Calculated properties

Q: What does r2SCAN+rVV10 give for an orthorhombic (Pca2_1) Hf0.5Zr0.5O2(001) ferroelectric capacitor with W(110) electrodes at zero bias (8 cation planes thick, ordered alloy, bcc W strained to fit the film, abrupt single-domain model, polarization counted from cubic fluorite, with Ti in place of the metal of the electrode's first plane at its top interface, at the top electrode) (remark: this method missed its lab check; a band edge is near the Fermi level in r2SCAN+rVV10, so carriers may spill into the film; includes any change in the interface's bonding)?
A: The effective screening length of the electrodes is 0.075 Å.